DFT results

According to LAK, hexagonal CrN₃Ta₂ [P6̄2m] has a density of states N(E) averaged over approximately EF ± 0.2 eV of 0.233 states/eV per atom, a spin polarisation in the vicinity of the Fermi level of 54.70 % and a highest spin magnetic moment among all atomic sites of 2.209 μ_B.